## ZrFe2Ga [Fm-3m], in the unit cell of TiFe2Ga
DFT-HSE06 results
remark: doubtful: a control may not isolate what it is meant to, or may not be quite as described
net spin moment: 0.23 μB per atom

## BaSrSn [F-43m]
DFT-PBEsol results
volume: 44.6 Å^3/atom